HSE06 ΔSCF on r2SCAN+rVV10 geometries gives an O atom (in C9H21O3Ti; bonded to C and Ti, and to Hf of the surface) of the adsorbed product of the step O-H* + Ti(OiPr)4 → O-Ti(OiPr)3* + iPrOH on amorphous HfO2 with 6.7 OH per nm² (coverage 0.84 per nm²) (remark: its lab check passed, but had no case like this; one small patch, and a learned potential made the glass; the product may have lower forms) an O 1s BE (vs. E_vac of the adsorbate-free surface, one-point calibration to experiment) of 535.55 eV and an O 1s CLS relative to the substrate component of 1.20 eV.